With rVV10, we obtain for Sn3S5Se (P31m) a harmonic average of the effective mass of holes over crystal directions of 0.665 m_0, an isotropic shear modulus μ (Hill approximation) of 19.99 GPa, an E_VRH of 50.60 GPa, a C11 of 110.4 GPa and a C12 of 32.07 GPa.